First-principles data

Task: estimate the DD-PBE0 on HSE06 geometries result for F on O's site next to a vacancy of Zr in ZrSiO4 [I41/amd] (charge 0, spin 1/2, about C1 symmetry, nucleus: Zr with 8 O at 2.13 to 2.28 Å, 4.16 Å from the atom with the most spin) (remark: this charge is never the stable one).
Answer: C_Q(⁹¹Zr) -15.5 MHz and Voronoi spin population of the atom 0.000 electrons